Computed values

LDA run on BaSr₂AlO (Pmmm), neutral Sr vacancy (VSr), 30-atom cell, from the pure elements finished: formation enthalpy = 1.5 eV
MACE-MPA-0 (machine-learned potential) run on CuAsO₄ (C2/c), neutral Cu vacancy (VCu), 36-atom cell, from the pure elements finished: formation enthalpy = 5.3 eV